First-principles data

With r2SCAN meta-GGA, we obtain for SrZn2 in P4/nmm a formation enthalpy of -0.2 eV per atom.
With r²SCAN+U, we obtain for cobaltic fluoride in Imma a formation enthalpy of -2.1 eV per atom. In experiments on CoF3 (R-3c), the formation enthalpy is -790 kJ/mol (298 K).
With r2SCAN meta-GGA, we obtain for LiGaSn2 in I41/amd a formation enthalpy of -0.1 eV per atom.
Calculations on thallium monobromide in Cmcm with vdW-DF-cx yield a formation enthalpy of -0.8 eV per atom. Experiment gives TlBr (Pm-3m) a formation enthalpy of -41.29 kcal/mol.
With GGA-PBE, we obtain for cubic indium monoarsenide in F-43m a formation enthalpy of -0.2 eV per atom. Measurements on it find a formation enthalpy of -58.6 kJ/mol (298 K).
Calculations on LaY2GaO6 in Cmc21 with r²SCANh yield a formation enthalpy of -3.4 eV per atom.
Calculations on Bi2InSe4Cl in C2/m with r²SCAN+rVV10 yield a formation enthalpy of -0.7 eV per atom.
Calculations on K2MnSiO5 in P21 with r²SCAN+U yield a formation enthalpy of -2.3 eV per atom.
With r2SCAN meta-GGA, we obtain for ScMgIn in P3m1 (NSP calculation) a formation enthalpy of -0.3 eV per atom.
Calculations on LiBaAs in P63/mmc with r²SCAN+rVV10 yield a formation enthalpy of -1.2 eV per atom.
Calculations on Re3N3F14 in P1 with r2SCAN meta-GGA yield a formation enthalpy of -1.9 eV per atom.
With r²SCAN+U, we obtain for Cr2OsO6 in P42/mnm a formation enthalpy of -1.9 eV per atom.
Calculations on PrSCl in P21/c with GGA-PBE yield a formation enthalpy of -2.2 eV per atom.
With HSEsol, we obtain for K7I5 in C2/m a formation enthalpy of -1.2 eV per atom.
With r²SCAN+rVV10, we obtain for bismuth sesquioxide in C2/c a formation enthalpy of -1.3 eV per atom. When Bi2O3 (monoclinic, P21/c) is measured, the formation enthalpy is -574 kJ/mol (298 K).
With r²SCAN+rVV10, we obtain for LaCo3Ni2 in P6/mmm a formation enthalpy of 0.0 eV per atom.
Calculations on V2CoB6 in R-3m (no spin) with GGA-PBE yield a formation enthalpy of -0.4 eV per atom.
With r2SCAN meta-GGA, we obtain for Os3Al2Ge3 in P-1 a formation enthalpy of -0.2 eV per atom.
With GGA-PBE, we obtain for Cs2PbZnF6 in Fm-3m a formation enthalpy of -2.5 eV per atom.
Calculations on ordered ZrI0.5Br1.5 in Pmn21 with r²SCAN+rVV10 yield a formation enthalpy of -1.4 eV per atom.
Calculations on Ba4CuO5 in Cmcm with r2SCAN meta-GGA yield a formation enthalpy of -2.4 eV per atom.
Calculations on K2Ag2SnTe4 in Ibam with r2SCAN meta-GGA yield a formation enthalpy of -0.6 eV per atom.
With r2SCAN meta-GGA, we obtain for Zr2Mn3P in P63/mmc a formation enthalpy of -0.5 eV per atom.
Calculations on NaBaSb in P-62m with BEEF-vdW yield a formation enthalpy of -0.9 eV per atom.